NaYHg2O4 (C2/m)
functional: r²SCAN
net magnetic moment μ: 0.0 μ_B/atom

Zr2Ir3Al (R-3m)
functional: r²SCAN
net magnetic moment μ: 0.0 μ_B/atom

BeVGe (Pnma)
functional: PBE
net magnetic moment μ: 0.0 μ_B/atom

CoNbF6 (P-1)
functional: r2SCAN+U
remark: the magnetic order is undecided
net magnetic moment μ: 0.2 μ_B/atom

MnZnY$_{2}$O$_{6}$ (P2$_{1}$/c)
functional: r2SCAN+U
net magnetic moment μ: 0.3 μ_B/atom

Be$_{3}$CaO$_{4}$ (C222$_{1}$)
functional: r²SCAN
net magnetic moment μ: 0.0 μ_B/atom

CaBaSb (I4/mmm)
functional: r2SCAN+rVV10
net magnetic moment μ: 0.0 μ_B/atom

UAuCsNTe (P4/nmm)
functional: r²SCAN
remark: the magnetic order is undecided
net magnetic moment μ: 0.3 μ_B/atom

PdTeCl (Pnma)
functional: HSEsol
net magnetic moment μ: 0.0 μ_B/atom

ScLiK$_{2}$H$_{6}$ (Fm$\bar{3}$m)
functional: r²SCAN
net magnetic moment μ: 0.0 μ_B/atom

Rb3Au2I5 (C2/m)
functional: PBE
net magnetic moment μ: 0.0 μ_B/atom

PO$_{2}$Cl$_{3}$ (Pc)
functional: r2SCAN+D4
net magnetic moment μ: 0.0 μ_B/atom

BaWON2 (P31)
functional: r²SCAN
net magnetic moment μ: 0.0 μ_B/atom

GaPtMn$_{2}$ (P4/mmm)
functional: r²SCAN
net magnetic moment μ: 0.0 μ_B/atom

Zn$_{3}$PdBa$_{2}$As$_{4}$ (P$\bar{4}$m2)
functional: r2SCAN+rVV10
net magnetic moment μ: 0.0 μ_B/atom

GaLaSb$_{2}$ (C222$_{1}$)
functional: PBE
net magnetic moment μ: 0.0 μ_B/atom

Be$_{3}$Ba$_{2}$O$_{4}$Te (P6$_{3}$/mmc)
functional: PBE
net magnetic moment μ: 0.0 μ_B/atom

PdCsCl$_{3}$ (P6$_{3}$/mmc)
functional: r2SCAN+rVV10
net magnetic moment μ: 0.0 μ_B/atom

ZnCdNCl (Pmm2)
functional: r²SCAN
net magnetic moment μ: 0.0 μ_B/atom

Fe$_{7}$As$_{6}$O$_{24}$ (P$\bar{1}$)
functional: r2SCAN+U
net magnetic moment μ: 0.0 μ_B/atom

LiPrPb6 (P63/mmc)
functional: r²SCAN
remark: 4f moments left out
net magnetic moment μ: 0.0 μ_B/atom

Fe4F13 (R-3m)
functional: r2SCAN+U
net magnetic moment μ: 0.0 μ_B/atom

TlNiF6 (P-1)
functional: r2SCAN+U
remark: the magnetic order is undecided
net magnetic moment μ: 0.1 μ_B/atom

Mn2CrRuO6 (R3)
functional: r2SCAN+U
net magnetic moment μ: 0.4 μ_B/atom

RuFeZnO$_{4}$ (Imma)
functional: r2SCAN+U
net magnetic moment μ: 0.9 μ_B/atom

MnBiBa$_{3}$F$_{5}$ (R$\bar{3}$m)
functional: r²SCAN
net magnetic moment μ: 0.0 μ_B/atom

RaN$_{6}$ (I422)
functional: r²SCAN
net magnetic moment μ: 0.0 μ_B/atom

MnCoY$_{2}$O$_{6}$ (P2$_{1}$/c)
functional: r2SCAN+U
net magnetic moment μ: 0.6 μ_B/atom

CdPbTeO$_{6}$ (P4$_{2}$nm)
functional: r2SCAN+rVV10
net magnetic moment μ: 0.0 μ_B/atom

Ga$_{2}$NiMg (Fm$\bar{3}$m)
functional: r²SCAN
net magnetic moment μ: 0.0 μ_B/atom

CuLi$_{2}$N (Cmcm)
functional: HSE06
net magnetic moment μ: 0.0 μ_B/atom

MnCoCs$_{2}$F$_{6}$ (I4/mmm)
functional: r2SCAN+rVV10
net magnetic moment μ: 0.2 μ_B/atom
observed: MnCoCs2F6 (12R, R-3m): saturation moment per atom 0.199 μB